{"formula": "reaction Ru(tmm)(CO)3(g) + 11 O3(g) → Ru(s) + 4 CO2(g) + 3 CO(g) + 11 O2(g) + 3 H2O(g)", "case": "tmm: trimethylenemethane", "xc": "ωB97M(2) with measured sublimation enthalpies", "remark": "the same calculation in ωB97M-V missed its lab check", "298 K reaction enthalpy [eV]": -42.77}
{"formula": "the gas-phase dissociative ionization e⁻ + PHBr2 → PHBr + Br⁺ + 2 e⁻", "xc": "r²SCAN-D4//ωB97X-D3(BJ)", "remark": "not checked against measurements", "thermochemical onset at 0 K [eV]": 14.48}
{"formula": "gaseous bismuth trichloride (BiCl3)", "case": "Cl atom (bonded to Bi; one of 3 alike), isolated molecule", "xc": "r²SCAN on r²SCAN+rVV10 geometries", "Q_Bader of Cl (ground state) [e]": -0.52, "Bader charge on Cl in the core-hole state, including the charge of the hole [e]": 0.12}
{"formula": "amorphous InGaZnO4 with a low mass density of 5.24 g cm⁻³", "case": "Zn atom (bonded to 3 O; to 4 O without the defect; 3.34 Å from the defect) at an O vacancy holding one H (charge +1; as H on metal; the missing O was bonded to 1 In and 2 Zn; nearest metals In at 1.9 Å, Zn at 2.2 Å, Zn at 2.3 Å, Zn at 3.3 Å and In at 4.1 Å)", "xc": "LAK on r²SCAN geometries", "remark": "such values missed their lab check; a learned potential made the glass; includes a lasting rearrangement of the glass", "C_Q(⁶⁷Zn) [MHz]": 50.2}
{"formula": "cubic Laves phase LuIr2", "case": "r2SCAN structure", "xc": "DFT (PBEsol)", "Sharvin conductance per unit area through the (001) plane [×10¹⁵ S/m²]": 0.346, "Sharvin conductance per unit area through the (110) plane [×10¹⁵ S/m²]": 0.332, "Sharvin conductance per unit area through the (111) plane [×10¹⁵ S/m²]": 0.333}
{"formula": "amorphous SiO2 with Si-bound CH3 groups at an areal density of 4.1 nm⁻²", "case": "reaction BuSH → SBu* + H* (by S-H scission, opening one of the surface's Si-O bonds; BuSH = butanethiol), 1.45 nm² cell", "xc": "rev-vdW-DF2//r²SCAN+rVV10", "remark": "not checked against measurements; may include the release of crowding strain; one patch of a glass that a learned potential made; the slab may have a lower form", "ΔE_r for forming the adsorbed products from the non-interacting reactants [eV]": -0.04}
{"formula": "TiO2 (rutile)", "case": "(100) film at -1% biaxial strain, space group Pnnm", "xc": "r²SCAN+rVV10", "remark": "not checked against measurements", "average bond length d_av of Ti [Å]": 1.949, "shortest Ti–X bond (X = any bonded atom) [Å]": 1.937, "effective CN of Ti atoms": 6, "largest titanium shift from the ideal position [Å]": 0.00, "largest oxygen shift from the ideal position [Å]": 0.04}
{"formula": "Si", "case": "Ta at a substitutional site, net spin 0 μB at charge +1 and 1 μB at charge 0", "xc": "hybrid DFT (HSE06)", "mass-weighted structural difference ΔQ = (Σ m_i ΔR_i²)^½ between charge states +1 and 0 [amu^½ Å]": 11.85, "largest single-atom relaxation between charge states +1 and 0 [Å]": 0.80}